DFT results

DFT-LDA predicts that tetragonal Ti4NbW3Cu4 [I4mm] (remark: doubtful: it includes the strain energy of another functional's geometry) has a ΔH_mix relative to TiWCu (P4/nmm) and TiNbCu (P4/nmm) of -1.032 meV/atom.